With AFQMC, we obtain for H1 Li1 Se1 (Ama2, No. 40) a cohesive energy of the solid of 2.971 eV atom⁻¹.
With AFQMC, we obtain for As1 N3 O2 Si4 (P1, No. 1) a cohesive energy of the solid of 5.582 eV atom⁻¹.
Calculations on BiPS (P1) with AFQMC yield a cohesive energy of the solid of 3.077 eV atom⁻¹.
Calculations on SrO2 (I4/mmm) with AFQMC yield a cohesive energy of the solid of 4.480 eV atom⁻¹.
With AFQMC, we obtain for As2 Li9 Sb1 (Immm, No. 71) a cohesive energy of the solid of 2.740 eV atom⁻¹.
With AFQMC, we obtain for Br1 Sb1 Te1 (P3m1, No. 156) a cohesive energy of the solid of 2.589 eV atom⁻¹.
Calculations on Cl3 K2 Tl1 (Immm, No. 71) with AFQMC yield a cohesive energy of the solid of 3.231 eV atom⁻¹.
Calculations on SrTe2 (C2/c) with AFQMC yield a cohesive energy of the solid of 3.407 eV atom⁻¹.